With r2SCAN, we obtain for BaInGeH (space group P3m1) a formation enthalpy of -0.6 eV atom⁻¹.
Calculations on Ba2LaHfO6 (space group C2/m) with HSE06 yield a formation enthalpy of -3.0 eV atom⁻¹.
Calculations on Al6AsSb5 (space group P3m1) with HSE06 (remark: doubtful: it includes the strain energy of another functional's geometry) yield a formation enthalpy of -0.3 eV atom⁻¹.
Calculations on Sc2MoAl3 (space group R-3m) with optB86b-vdW (remark: doubtful: it includes the strain energy of another functional's geometry) yield a formation enthalpy of -0.4 eV atom⁻¹.
With PBEsol, we obtain for CsKS (space group R-3m) a formation enthalpy of -1.1 eV atom⁻¹.
With PBEsol, we obtain for ZrAgIn (space group P6_3/mmc) a formation enthalpy of -0.3 eV atom⁻¹.
With PET-OMat-S (machine-learned potential), we obtain for SrPd3Au2 (space group P6/mmm) a formation enthalpy of -0.5 eV atom⁻¹.
Calculations on NiCuIn4 (space group P4/mmm) with PBEsol yield a formation enthalpy of -0.1 eV atom⁻¹.